rev-vdW-DF2//r2SCAN+rVV10 predicts that the reaction O-Ru(C5H5)* + N2H4 → O-Ru(NHNH2)* + CpH (co-reactant's ligand exchange; following O-H* + RuCp2 → O-Ru(C5H5)* + CpH; the grafted Ru is bonded to one O and one OH of the surface) on hydroxylated α-cristobalite SiO2(101) with 4.9 single silanols per nm² (1.63 nm² cell) (remark: r2SCAN+rVV10 missed its lab check on barriers; a spin crossing wasn't calculated) has a surface reaction barrier from the adsorbed reactant, E_act of 1.16 eV, an ETS relative to separated reactants of -0.41 eV, a backward barrier from an intermediate of 0.64 eV and an overall kinetic barrier for reaction and desorption (largest cumulative climb between any state and a later one) of 4.04 eV.